Simulation summary

Within harmonic transition-state theory on RPBE//rev-vdW-DF2, SiBr2Cl2_ads → SiBr2Cl_ads + Cl_ads on silicon-terminated TiSi2(111) with the C54 structure (remark: the reactant is unbound in this method, so this means little) is found to have a base-10 logarithm of the forward reaction rate constant in s⁻¹ at 200 °C of 3.9, a base-10 logarithm of the forward reaction rate constant in s⁻¹ at 300 °C of 5.4 and a base-10 logarithm of the forward reaction rate constant in s⁻¹ at 400 °C of 6.5. Within harmonic transition-state theory on rev-vdW-DF2, the reaction cyclo[CH2CH2CH2CHCH]* → cyclo[CH2CH2CHCHCH]* + H* on N-terminated ε-TaN(10-11) (remark: this method missed its lab check on barriers) is found to have a base-10 logarithm of the forward reaction rate constant in s⁻¹ at 200 °C of 7.4, a base-10 logarithm of the forward reaction rate constant in s⁻¹ at 300 °C of 8.3, a base-10 logarithm of the forward reaction rate constant in s⁻¹ at 400 °C of 9.1, a log10 k_b (s⁻¹ per site, unit coverages) at 300 °C of 2.8 and a base-10 logarithm of the reactive sticking coefficient at 300 °C of 0.0. the dissociation of adsorbed SiH2Cl2 into adsorbed SiHCl2 and H on Mo(321) was studied in harmonic transition-state theory on r2SCAN+rVV10//rev-vdW-DF2 (remark: the same calculation in rev-vdW-DF2 missed its lab check on barriers; it probably has a faster way to split; the saddle is mainly another motion than the bond's breaking; further bonds break past the saddle), where its base-10 logarithm of the forward reaction rate constant in s⁻¹ at 200 °C equals 12.2, its base-10 logarithm of the forward reaction rate constant in s⁻¹ at 300 °C equals 12.4, its base-10 logarithm of the forward reaction rate constant in s⁻¹ at 400 °C equals 12.4, its log10 k_b (s⁻¹ per site, unit coverages) at 300 °C equals -14.5 and its base-10 logarithm of the reactive sticking coefficient at 300 °C equals 0.0. SiI3CH3(ads) → SiI2CH3(ads) + I(ads) on Si-terminated tetragonal MoSi2(112) was studied in harmonic transition-state theory on rev-vdW-DF2 (remark: this method missed its lab check on barriers), where its base-10 logarithm of the forward reaction rate constant in s⁻¹ at 200 °C equals 10.2, its base-10 logarithm of the forward reaction rate constant in s⁻¹ at 300 °C equals 10.7, its base-10 logarithm of the forward reaction rate constant in s⁻¹ at 400 °C equals 11.1, its log10 k_b (s⁻¹ per site, unit coverages) at 300 °C equals -2.3 and its base-10 logarithm of the reactive sticking coefficient at 300 °C equals -0.4. Within harmonic transition-state theory on RPBE//rev-vdW-DF2, the conversion of adsorbed CH2C(C)CH2 and adsorbed oxygen into adsorbed CH2C(C)CH and adsorbed OH on Ru(10-11) is found to have a log10(k_f/s⁻¹) at 200 °C, per site at unit coverages of -3.7, a log10(k_f/s⁻¹) at 300 °C, per site at unit coverages of -0.7, a log10(k_f/s⁻¹) at 400 °C, per site at unit coverages of 1.4 and a log10 k_b (s⁻¹ per site, unit coverages) at 300 °C of 4.2. SiI2OC(CH3)(CHC(CH3)(O))* → SiIOC(CH3)(CHC(CH3)(O))* + I* on the Si-terminated (011) surface of MnP-type RhSi (b < a < c) was studied in harmonic transition-state theory on rev-vdW-DF2 (remark: this method missed its lab check on barriers; the barrier may be too low, as DFT didn't follow the whole path), where its base-10 logarithm of the forward reaction rate constant in s⁻¹ at 200 °C equals 8.4, its base-10 logarithm of the forward reaction rate constant in s⁻¹ at 300 °C equals 9.1, its base-10 logarithm of the forward reaction rate constant in s⁻¹ at 400 °C equals 9.6 and its log10 k_b (s⁻¹ per site, unit coverages) at 300 °C equals 4.7. Within harmonic transition-state theory on RPBE//rev-vdW-DF2, the loss of one Br atom from adsorbed AlBrCl3 to the Al/Sc-terminated Al3Sc(111) surface, leaving AlCl3* and Br* is found to have a base-10 logarithm of the forward reaction rate constant in s⁻¹ at 200 °C of 9.0, a base-10 logarithm of the forward reaction rate constant in s⁻¹ at 300 °C of 9.6, a base-10 logarithm of the forward reaction rate constant in s⁻¹ at 400 °C of 10.0 and a log10 k_b (s⁻¹ per site, unit coverages) at 300 °C of 4.5. dissociation of adsorbed H2 into 2 adsorbed H atoms on Al/Co-terminated CoAl(110) was studied in harmonic transition-state theory on r2SCAN+rVV10//rev-vdW-DF2 (remark: the same calculation in rev-vdW-DF2 missed its lab check on barriers; it probably has a faster way to split; the saddle is mainly another motion than the bond's breaking; the slab's lower magnetic state isn't used), where its base-10 logarithm of the forward reaction rate constant in s⁻¹ at 200 °C equals 11.1, its base-10 logarithm of the forward reaction rate constant in s⁻¹ at 300 °C equals 11.1, its base-10 logarithm of the forward reaction rate constant in s⁻¹ at 400 °C equals 11.1, its log10 k_b (s⁻¹ per site, unit coverages) at 300 °C equals -0.8 and its base-10 logarithm of the reactive sticking coefficient at 300 °C equals -0.6.